When nickel interfacial diffusion at the coincidence-lattice interface of Cu(111) against Si$_{3}$N$_{4}$(0001) in its β phase (9:1 coincidence cell, rotation angle 0°, Si$_{3}$N$_{4}$ strained by -0.3% and -0.3%) is calculated with RPBE (remark: the same calculation in r2SCAN missed its lab check; an idealized interface), the segregation energy from its most stable site in bulk Cu (negative if bound) is -0.20 eV.
When gaseous MoCl3(NCMe) (name: (acetonitrile)trichloromolybdenum) is calculated with binary-encounter-Bethe (BEB) theory on G0W0 levels//ωB97X-D3(BJ) (remark: not checked against measurements), the total electron-impact ionization cross section at 70 eV is 23.2 Å², the total electron-impact ionization cross section at 100 eV is 22.3 Å², the total electron-impact ionization cross section at 200 eV is 17.3 Å², the total electron-impact ionization cross section at 500 eV is 10.0 Å² and the total electron-impact ionization cross section at 1000 eV is 6.05 Å².
We ran ωB97M-V/SMD//B3LYP-D4 on Ge–O rupture in Ge(GeH$_{3}$)$_{3}$–OGeH$_{3}$ by H$_{3}$PO$_{4}$ in aqueous medium (cluster model, native GeOx) (3 additional explicit water molecules, 1 M etchant, associative mechanism) (remark: this method missed its lab check; no saddle was found, so a constrained structure stands in for it) and found that its Gibbs energy of the second transition state relative to the separated reactants (Ge-O breaks, 25 °C) is 23.6 kJ/mol.
We ran ωB97M-V//ωB97X-D3(BJ) on the gas-phase dissociation La(NH2)(OEt)2⁺ → La(OEt)2 + NH2⁺ (remark: not checked against measurements) and found that its dissociation energy at 0 K is 7.57 eV.
When the recoil ejection of AlF from the surface of rearranged form of amorphous Al2O3 with F, then modified (O replaced by 2 F: 5.4 per nm²) (kick along the outward normal to the group AlF as a whole with ligands that it shared with its neighbours, which has 1 Al-O, 3 Al-F and 1 F-Al bonds to the surface and whose Al lies 2.14 Å below the highest atom, 1.11 nm² cell at 0 K) is calculated with HSE06 on r²SCAN geometries (remark: not checked against measurements; a learned potential made the glass), the frozen-atom removal energy (to take neutral AlF far away with every atom frozen) is 13.69 eV.
We ran rev-vdW-DF2 on the reaction Ni(tmeda)Cl2(g) + 10/3 SiH2I2(g) → NiSi(s) + tmeda(g) + 5/3 SiI4(g) + 2/3 SiHCl3(g) + 3 H2(g) (tmeda: tetramethylethylenediamine) (remark: this method missed its lab check, putting depositions too far uphill) and found that its electronic reaction energy is -2.17 eV, its reaction free energy with each gas at 1 bar (200 °C) is -3.30 eV, its reaction free energy with each gas at 1 bar (300 °C) is -3.50 eV and its reaction free energy with each gas at 1 bar (400 °C) is -3.71 eV.
We ran r²SCAN on a Ga atom (neighbours O at 1.75, 1.78 and 1.83 Å; nearest metal Ga at 3.16 Å; 2.06 Å from the defect) at an O vacancy (charge +2; the missing O was bonded to 2 In and 1 Ga; nearest metals In at 1.7 Å, Ga at 2.1 Å, In at 2.5 Å, Ga at 2.8 Å and Zn at 3.0 Å) in amorphous In-Ga-Zn oxide (In:Ga:Zn = 2:3:1) (remark: such values missed their lab check; a learned potential made the glass; includes a lasting rearrangement of the glass) and found that its quadrupole coupling C_Q of ⁷¹Ga is 63.3 MHz and its field-gradient asymmetry η is 0.26.
When the band of the O-H stretch of hydrogen-bonded OH bonded to In and Zn (one mode per cell) at the reacting site after the step O-H* + O-AlMe2* → (O)2AlMe* + CH4 (earlier: AlMe3 monomer binds at O-H and loses Me as CH4) on amorphous InGaZnO$_{4}$ surface carrying 6.9 × 10¹⁴ OH/cm² (in-plane cell area of 1.2 nm²) is calculated with rev-vdW-DF2 (remark: such values missed their lab check in r2SCAN+rVV10; one small patch, and a learned potential made the glass; the product may have lower forms), the harmonic wavenumber is 3440 cm-1.
We ran GGA-PBEsol on polar o-HfO$_{2}$ co-doped on the cation sublattice with La (6.25%) and Ta (6.25%) (ε = +2% (biaxial), (001) film, Hf$_{28}$La$_{2}$Ta$_{2}$O$_{64}$ SQS supercell, uniform P reversal, oxygen moving across the cation planes via a Pbcm structure) (remark: the same calculation in r2SCAN+rVV10 missed its lab check; real films switch at far lower fields) and found that its intrinsic coercive field from the path's steepest slope (forward) is 16.8 MV/cm and its intrinsic coercive field from the path's steepest slope (backward) is 17.0 MV/cm.
When the adsorbed product of the step SiH4 → SiH3* + H* on bare Ta(110) surface (surface coverage 0.81 nm⁻²) is calculated with r²SCAN on r²SCAN+rVV10 geometries (remark: the product may have lower forms), the work function with the adsorbate is 4.77 eV.
We ran rev-vdW-DF2 on gaseous Re(C6H5O)(CO)3 (C6H5O has SMILES [O-]C=C1C=CC=C1) (from the crystal with space group P21/c, 4 formula units per primitive cell) and found that its dipole moment is 5.11 D, its lowest harmonic wavenumber is 26 cm-1 and its mean Re-C bond length is 2.169 Å.
When oxygen interstitial close to the amorphous Hf$_{0.5}$Zr$_{0.5}$O$_{2}$/amorphous SiO$_{2}$ interface (distance to interface 1 = 1.2 Å, in a-Hf$_{0.5}$Zr$_{0.5}$O$_{2}$, CN(Zr) = 3 at q = +1, CN(Zr) = 3 at q = -2) is calculated with TASK (remark: one site in one model; the glass itself may hold the carrier; includes a wider rearrangement of the stack; the defect moves or rebonds away from this site; not converged with the cell's size; the same calculation in HSE06 missed its lab check), the transition level above valence band of amorphous Hf0.5Zr0.5O2 (0/-2) is 0.87 eV.
When the C$_{\mathrm{Si}}$–F$_{\mathrm{C}}$ complex in 4H-SiC (4H polytype, charge +2, spin 1/2, on the hexagonal site of Si and the quasi-cubic site of C, about Cs symmetry, nucleus: C with 1 C at 1.57 Å and 3 Si at 1.92 to 1.97 Å, 1.57 Å from the atom with the most spin) is calculated with PBEsol on HSE06 geometries, the isotropic ¹³C hyperfine coupling a is -14.4 MHz, the axial ¹³C hyperfine coupling b (A∥ = a + 2b) is -1.17 MHz and the net spin on the atom (in its Voronoi cell) is 0.017 electrons.
When titanium diffusing by the vacancy mechanism in Al$_{3}$Ni$_{2}$ (No. 164) (Ni-site species + V_Ni pair, chemical-potential range cut off by elemental precipitation or spontaneous vacancies, stability against other compounds not imposed) is calculated with optB86b-vdW on r²SCAN geometries (remark: the same calculation in r2SCAN missed its lab check; an upper bound; diffusion in real samples may be far faster), the activation energy of diffusion with equilibrium vacancies (Ni-rich) is 2.99 eV and the activation energy of diffusion with equilibrium vacancies (Al-rich) is 1.44 eV.
When a parallel bilayer of H-WTe2 on HfS2 in AbC AbA stacking (bottom-up stacking notation, uppercase anions, strained into a commensurate 1×1 cell) is calculated with HSE06 on r²SCAN+rVV10 geometries (remark: not checked against measurements; rough, as the gap is nearly or fully closed), the valence band maximum relative to the vacuum above (at K) is -5.039 eV, the share of the valence band maximum on layer 1 from the bottom is 0.00 %, the share of the valence band maximum on layer 2 from the bottom is 100 %, the conduction band minimum relative to the vacuum above (at M) is -4.912 eV, the share of the conduction band minimum on layer 1 from the bottom is 99 % and the share of the conduction band minimum on layer 2 from the bottom is 1 %.
We ran r²SCAN+rVV10//rev-vdW-DF2 on the reaction HCHO* → HCO* + H* on Ru(0001) precovered with 11.8 O per nm² (1.02 nm² cell) (remark: the same calculation in rev-vdW-DF2 missed its lab check on clean surfaces' barriers; the barrier may be too high, as the path starts above the reactants' lowest state) and found that its activation barrier from the adsorbed reactant is 0.64 eV, its reverse activation barrier from the separately adsorbed products is 0.72 eV and its energy of the transition state less that on the clean surface, both relative to the gas is 1.36 eV.
When potassium in place of an ruthenium atom in amorphous Ru$_{37}$Ta$_{37}$N$_{26}$ (average over sites) is calculated with PBEsol on r²SCAN geometries (remark: not checked against measurements; a learned potential made the glass; some hops differ from the host atom's; only 1 site gave a value; sites were chosen for an easy hop of the host's atom), the binding energy to a neighbouring Ru vacancy (positive if they attract) is 0.84 eV.
When the Cd$_{\mathrm{Ga}}$–F$_{\mathrm{i}}$ complex in wurtzite GaN (No. 186) (charge -1, spin 1/2, about C1 symmetry, nucleus: N with 3 Ga at 1.88 to 2.02 Å and 1 Cd at 2.52 Å, with the most spin) is calculated with HSE, the isotropic ¹⁴N hyperfine coupling a is 25.6 MHz, the axial ¹⁴N hyperfine coupling b (A∥ = a + 2b) is 35.4 MHz, the quadrupole coupling eQVzz/h of ¹⁴N is 4.66 MHz, the field-gradient asymmetry η is 0.17, the net spin on the atom (in its Voronoi cell) is 0.750 electrons and the net s spin on the atom (in its PAW sphere) is 0.019 electrons.
When Hg on Ti's site in rutile TiO2 (P42/mnm) (net spin 1 μB at charge +1 and 0 μB at charge 0) is calculated with HISS (remark: one charge is never the lowest (negative U); depends on the cell's size; the host also self-traps holes; such values missed their lab check), the vertical emission energy if radiative (hole capture at charge 0) is 0.30 eV and the vertical photoionization energy (hole release from charge +1) is 2.37 eV.
We ran rev-vdW-DF2 on adsorbed SiHCl$_{2}$ on CoSi(100) (mixed Co/Si termination, Cl precoverage 8.5 nm⁻²) (in-plane cell area 1.17 nm²) (remark: this method missed its lab check on clean surfaces; the surface itself rearranges) and found that its formation energy (against HCl(g), SiH4(g) and H2(g)) is -0.97 eV.
When the reaction Zn-O + H2 → Zn-H + H-O of one molecule with one Zn-O bond in amorphous ZnSnO3 (at one 2.07 Å bond picked as typical, with the attacked Zn bonded to 4 O, and the leaving O to 3 Zn and 1 Sn at angles of 80°, 109° and 125° to the bond) is calculated with r²SCAN+rVV10 (remark: barely checked against measurements; a learned potential made the glass; other bonds change too; probably about 0.2 eV too low, to judge by coupled cluster on molecules; the search is unsure in glasses with a metal; reducing the cations instead may be far more favourable; includes the molecule's move from another atom, where it may react more easily; a higher saddle may lie on the way), the activation barrier (from the molecule's lowest state beside the bond) is 1.18 eV.
When interstitially dissolved S in the subsurface region of RhAl(110) terminated by Al and Rh (1.3 S atoms/nm², lowest-energy site 2.15–4.3 Å below the surface) is calculated with rev-vdW-DF2 (remark: this method missed its lab check on pure metals; metastable, as a structure with a displaced host atom lies lower), the absorption energy (S taken from gaseous H2S minus H2, negative if exothermic) is 4.54 eV and the energy relative to S on the surface is 6.11 eV.
When Co lattice diffusion in face-centred cubic Rh is calculated with RPBE (remark: the same calculation in r2SCAN missed its lab check), the activation energy including any defect formation is 3.21 eV.
When N on O's site near the interface of amorphous SiO2 on amorphous InGaZnO4 (3.0 Å into the amorphous InGaZnO4 from interface 1) is calculated with HSE (remark: one site in one model; the glass itself may hold the carrier; includes a wider rearrangement of the stack; an unsure charge correction; this method missed its lab check), the transition level above valence band of amorphous InGaZnO4 (+5/-1) is 2.33 eV.